Task: estimate the r2SCAN meta-GGA result for cubic perovskite CsCaF3 (space group Pm-3m).
Answer: mean atomic volume 18 A^3/atom

Task: estimate the r2SCAN meta-GGA result for KLa2TaO6 (space group P21/c).
Answer: mean atomic volume 15 A^3/atom

Task: estimate the r2SCAN+rVV10 result for RhHgPb (space group P4/mbm) (no spin).
Answer: mean atomic volume 21 A^3/atom

Q: What does r2SCAN+U give for ZnCrO4 (space group Cmcm)?
A: The mean atomic volume is 12 A^3/atom.